Calculations on ReCoCu₂AuGe [I4/mmm, No. 139] with r2SCAN yield a density of 13.05 g/cm³, an energy above competing phases of 189 meV/atom, a cohesive energy of 4.43 eV/atom and a states at Fermi level of 0.44 per eV per atom.

With r2SCAN, we obtain for La₂Mn₄GeSiC₂ [Amm2, No. 38] a shear modulus of 66 GPa and a Young's modulus of 159 GPa.

Calculations on LiCl [I-43d] with r²SCAN+rVV10 yield a bulk modulus of 29 GPa. In experiments on LiCl (Fm-3m), the bulk modulus is 29.8 GPa.

With r2SCAN, we obtain for the (10-14) surface of MgSnN2 [R-3m] a surface energy of 1.13 J/m2.